DFT results

ωB97M-V//ωB97X-D3(BJ) gives e + InH2(NH3) → H + InH(NH3)+ + 2e (dissociative ionization, gas phase) (remark: not checked against measurements) a thermochemical reaction threshold ΔE(0 K) of 8.59 eV.
r2SCAN-D4//ωB97X-D3(BJ) gives the gas-phase dissociative ionization e⁻ + GaBr3(SMe2) → GaBr3⁺ + Me2S + 2 e⁻ (remark: not checked against measurements) a thermochemical reaction threshold ΔE(0 K) of 11.34 eV.
r2SCAN-D4//ωB97X-D3(BJ) predicts that I⁻ production by DEA to gas-phase CF3CH2I with CF3CH2 as the neutral fragment (parent molecule: 1,1,1-trifluoro-2-iodoethane) (remark: not checked against measurements) has a thermochemical reaction threshold ΔE(0 K) of -0.86 eV.
r2SCAN-D4//ωB97X-D3(BJ) gives H⁻ production by DEA to gas-phase GaH(AsH3) with Ga(AsH3) as the neutral fragment (remark: not checked against measurements) a thermochemical reaction threshold ΔE(0 K) of 2.03 eV.
B2GP-PLYP-D3(BJ)//ωB97X-D3(BJ) gives the gas-phase dissociative ionization e⁻ + TaS2 → TaS + S⁺ + 2 e⁻ (remark: not checked against measurements; a ground state's spin is unsure) a thermochemical reaction threshold ΔE(0 K) of 15.66 eV.
B2GP-PLYP-D3(BJ)//ωB97X-D3(BJ) predicts that the gas-phase dissociative ionization e⁻ + MoI → Mo⁺ + I + 2 e⁻ (remark: not checked against measurements; includes a large, rough spin-orbit shift) has a thermochemical reaction threshold ΔE(0 K) of 9.71 eV.
CCSD(T)//ωB97X-D3(BJ) gives H⁻ production by DEA to gas-phase CF3CHO with CF3CO as the neutral fragment (parent molecule: trifluoroacetaldehyde) (remark: not checked against measurements) a thermochemical reaction threshold ΔE(0 K) of 3.20 eV.
r2SCAN-D4//ωB97X-D3(BJ) gives dissociative electron capture by gaseous HfF(OH)3 to form the HfF(OH)2⁻ anion and neutral OH (remark: not checked against measurements) a thermochemical reaction threshold ΔE(0 K) of 5.01 eV.
PBE0-D3(BJ)//ωB97X-D3(BJ) predicts that the gas-phase dissociative electron attachment e⁻ + GeCp(OH) → GeCp + OH⁻ (remark: not checked against measurements) has a thermochemical reaction threshold ΔE(0 K) of 2.62 eV.
ωB97M-V//ωB97X-D3(BJ) predicts that the gas-phase dissociative electron attachment e⁻ + Rh(Me-amd)(C2H4)2 → Rh(C2H4)2 + Me-amd⁻ (Me-amd: N,N'-dimethylacetamidinato) (remark: not checked against measurements) has a thermochemical reaction threshold ΔE(0 K) of 1.47 eV.
PBE0-D3(BJ)//ωB97X-D3(BJ) gives the gas-phase dissociative electron attachment e⁻ + LuI3 → LuI2⁻ + I (remark: not checked against measurements) a thermochemical reaction threshold ΔE(0 K) of 1.95 eV.
r2SCAN-D4//ωB97X-D3(BJ) predicts that the gas-phase dissociative electron attachment e⁻ + CF3OCHF2 → CF3OCF2⁻ + H (parent molecule: difluoromethyl trifluoromethyl ether) (remark: not checked against measurements) has a thermochemical reaction threshold ΔE(0 K) of 2.18 eV.
ωB97M-V//ωB97X-D3(BJ) gives the gas-phase dissociative electron attachment e⁻ + SnCl(NMe2)2 → SnCl(NMe2) + NMe2⁻ (remark: not checked against measurements) a thermochemical reaction threshold ΔE(0 K) of 0.18 eV.
CCSD(T)//ωB97X-D3(BJ) gives the gas-phase ion-pair formation e⁻ + Si(O)MeF → SiMeF⁺ + O⁻ + e⁻ (remark: not checked against measurements) a thermochemical reaction threshold ΔE(0 K) of 13.66 eV.
PBE0-D3(BJ)//ωB97X-D3(BJ) gives the gas-phase dissociative electron attachment e⁻ + Ge(CH2Ph)Cl3 → Ge(CH2Ph)Cl2⁻ + Cl (remark: not checked against measurements) a thermochemical reaction threshold ΔE(0 K) of 0.92 eV.
ωB97M-V//ωB97X-D3(BJ) gives the gas-phase dissociative ionization e⁻ + TeH(SiMe3) → TeH + SiMe3⁺ + 2 e⁻ (remark: not checked against measurements) a thermochemical reaction threshold ΔE(0 K) of 8.99 eV.
ωB97M-V//ωB97X-D3(BJ) predicts that Br⁺ fragment ion production via e⁻ + TeBr4 → TeBr3 + Br⁺ + 2e⁻ in the gas phase (remark: not checked against measurements) has a thermochemical reaction threshold ΔE(0 K) of 13.42 eV.
PBE0-D3(BJ)//ωB97X-D3(BJ) gives the gas-phase dissociative ionization e⁻ + InMe2Br → InMe2⁺ + Br + 2 e⁻ (remark: not checked against measurements) a thermochemical reaction threshold ΔE(0 K) of 9.59 eV.
B2GP-PLYP-D3(BJ)//ωB97X-D3(BJ) predicts that the gas-phase ion-pair formation e⁻ + 1,3-C4F6 → C2F3⁺ + C2F3⁻ + e⁻ (parent molecule: hexafluoro-1,3-butadiene) (remark: not checked against measurements; a ground state's spin is unsure) has a thermochemical reaction threshold ΔE(0 K) of 13.06 eV.
CCSD(T)//ωB97X-D3(BJ) predicts that free-electron attachment to gas-phase B(OH2) producing the atomic boron anion and neutral H2O (remark: not checked against measurements; the neutral has a lower form) has a thermochemical reaction threshold ΔE(0 K) of -0.12 eV.
B2GP-PLYP-D3(BJ)//ωB97X-D3(BJ) gives the gas-phase ion-pair formation e⁻ + WCl5(OEt) → WCl5⁻ + OEt⁺ (rearranged) + e⁻ (remark: not checked against measurements) a thermochemical reaction threshold ΔE(0 K) of 6.15 eV.
CCSD(T)//ωB97X-D3(BJ) gives Br⁻ production by DEA to gas-phase CrOBr2 with CrOBr as the neutral fragment (remark: not checked against measurements; some of this molecule's thresholds have a large triples correction; spin-contaminated) a thermochemical reaction threshold ΔE(0 K) of -0.13 eV.
ωB97M-V//ωB97X-D3(BJ) predicts that the gas-phase dissociative electron attachment e⁻ + GeCl4(NHMe2) → GeCl3(NHMe2) + Cl⁻ (remark: not checked against measurements) has a thermochemical reaction threshold ΔE(0 K) of -0.33 eV.
B2GP-PLYP-D3(BJ)//ωB97X-D3(BJ) predicts that the gas-phase reaction e + PbBr → Br⁺ + Pb + 2e (remark: not checked against measurements; an atom's spin-orbit lowering may be too small) has a thermochemical reaction threshold ΔE(0 K) of 14.55 eV.
ωB97M-V//ωB97X-D3(BJ) predicts that the gas-phase ion-pair dissociation e⁻ + GaCl(OH) → Ga(OH)⁺ + Cl⁻ + e⁻ (remark: not checked against measurements) has a thermochemical reaction threshold ΔE(0 K) of 8.12 eV.
ωB97M-V//ωB97X-D3(BJ) gives the gas-phase dissociative ionization e⁻ + NiCl2(NMe3) → NiCl(NMe3)⁺ + Cl + 2 e⁻ (remark: not checked against measurements) a thermochemical reaction threshold ΔE(0 K) of 10.84 eV.
ωB97M-V//ωB97X-D3(BJ) predicts that the gas-phase dissociative ionization e⁻ + AuMe2 → AuMe + CH3⁺ + 2 e⁻ (remark: not checked against measurements) has a thermochemical reaction threshold ΔE(0 K) of 10.82 eV.
CCSD(T)//ωB97X-D3(BJ) predicts that F⁻ production by DEA to gas-phase HfF(NH2) with Hf(NH2) as the neutral fragment (remark: not checked against measurements; the spin-orbit correction may lower a closed shell slightly too much) has a thermochemical reaction threshold ΔE(0 K) of 3.58 eV.
PBE0-D3(BJ)//ωB97X-D3(BJ) predicts that e + CrO2Cl(NH2) → O + CrOCl(NH2)+ + 2e (dissociative ionization, gas phase) (remark: not checked against measurements; the double hybrid and the other functionals disagree) has a thermochemical reaction threshold ΔE(0 K) of 13.20 eV.
PBE0-D3(BJ)//ωB97X-D3(BJ) gives the ionizing electron–ZrCl3(OAc) collision in the gas phase that yields the ZrCl3 cation, a neutral OAc fragment and 2 free electrons (remark: not checked against measurements) a thermochemical reaction threshold ΔE(0 K) of 12.92 eV.
B2GP-PLYP-D3(BJ)//ωB97X-D3(BJ) predicts that the gas-phase dissociative ionization e⁻ + InH2(OMe) → InH2 + OCH3⁺ (rearranged) + 2 e⁻ (remark: not checked against measurements) has a thermochemical reaction threshold ΔE(0 K) of 10.55 eV.
ωB97M-V//ωB97X-D3(BJ) gives the gas-phase ion-pair formation e⁻ + GeMe(SiH3) → Ge(SiH3)⁺ + CH3⁻ + e⁻ (remark: not checked against measurements) a thermochemical reaction threshold ΔE(0 K) of 10.04 eV.